Simulation summary

tetragonal InCu3Pd4 (P4/mmm); r²SCAN; unscreened plasma energy of free electrons 5.84 eV; least unscreened plasma energy over polarisations 5.57 eV; plasmonic quality −ε1/ε2 at 633 nm 0.46; sunlight absorbed by an opaque piece 35 %; daylight through a 10 nm film 28 %; width of hyperbolic range 0.00 eV
tetragonal ZnAuBa2 (P4/mmm); r²SCAN; unscreened plasma energy of free electrons 4.61 eV; lowest plasmon 8.78 eV; plasmonic quality −ε1/ε2 at 633 nm 0.44; sunlight absorbed by an opaque piece 41 %; daylight through a 10 nm film 46 %; width of hyperbolic range 0.00 eV
tetragonal PtTi2ScN (I4/mcm); r²SCAN; unscreened plasma energy of free electrons 2.38 eV; least unscreened plasma energy over polarisations 2.07 eV; lowest plasmon 13.17 eV; sunlight absorbed by an opaque piece 47 %; daylight through a 10 nm film 25 %; width of hyperbolic range 0.00 eV
monoclinic Ga2AuAg2 (C2/c); r²SCAN; unscreened plasma energy of free electrons 5.66 eV; least unscreened plasma energy over polarisations 4.72 eV; lowest plasmon 11.11 eV; plasmonic quality −ε1/ε2 at 633 nm 0.61; sunlight absorbed by an opaque piece 26 %; daylight through a 10 nm film 16 %